formula & symmetry & functional & result \\
\hline
Ag2BaS2 & No. 164 & r2SCAN shifted to the HSE06 gap & computed onset above band gap 0.05 eV; onset of direct absorption at 10 per μm 3.30 eV; direct absorption at 589 nm 1.9 per μm; efficiency of an ideal solar cell 0.5 μm thick by direct absorption 21.5 % \\
K2O8P2V & No. 100 & r2SCAN+U & shear modulus 33.3 GPa; Young's modulus 83.3 GPa; Poisson ratio 0.25; density 2.85 g/cm³; hydrostatic bulk modulus 42.5 GPa; universal anisotropy index 2.6 \\
Mg3Pt12Ta & No. 123 & r2SCAN & states at the Fermi level 0.72 per eV per atom \\
Ba4NiO30Ta10 & No. 5 & r2SCAN+U & field gradient Vzz (Ni) 5.53 ×10²¹ V/m²; field gradient's asymmetry (Ni) 0.66; quadrupole coupling size (Ni) 21.7 MHz; highest NQR line (Ni) 11.6 MHz \\
MnPdPt2 & No. 123 & r2SCAN & energy of formation -0.44 eV per atom \\
GaInO5Sr2 & No. 36 & r2SCAN & mean Bader charge (Sr) 1.59 e; mean Bader charge (In) 1.88 e; mean Bader charge (Ga) 1.87 e; mean Bader charge (O) -1.38 e \\
HfMgZr & No. 107 & r2SCAN & quadrupole coupling size (Hf) 91.6 MHz; highest NQR line (Hf) 19.6 MHz; field gradient Vzz (Zr) -2.47 ×10²¹ V/m²; field gradient's asymmetry (Zr) 0.00; quadrupole coupling size (Zr) 10.5 MHz; highest NQR line (Zr) 3.16 MHz \\
PS4Y & No. 2 & r2SCAN+rVV10 & elastic constant (C24) -0.9 GPa; elastic constant (C25) 0.1 GPa; elastic constant (C26) -3.5 GPa; elastic constant (C34) 2.0 GPa; elastic constant (C35) 0.1 GPa; elastic constant (C36) 0.2 GPa \\
Ba3(BO3)As & P63/mmc & r2SCAN & gap slope with pressure -56.7 meV/GPa; computed gap slope with log volume 2.63 eV; computed least direct gap slope with log volume 1.18 eV; hydrostatic bulk modulus 46.3 GPa \\
Y3NiZn3Ge2 & P-62m & r2SCAN & states at the Fermi level per eV per atom of its element (Y 4d) 0.55; states at the Fermi level per eV per atom of its element (Ni 3d) 0.29; states at the Fermi level per eV per atom of its element (Zn 3d) 0.011; states at the Fermi level per eV per atom of its element (Ge 4s) 0.005; states at the Fermi level per eV per atom of its element (Ge 4p) 0.21 \\
Cu7Ag & Pmmm & r2SCAN & nearest neighbours (Cu–Cu) 2.51 Å; nearest neighbours (Ag–Ag) 2.63 Å \\
In5S8 & No. 216 & r2SCAN & states at the Fermi level per eV per atom of its element (In 5s) 0.001; states at the Fermi level per eV per atom of its element (In 5p) 0.012; states at the Fermi level per eV per atom of its element (S 3p) 0.84 \\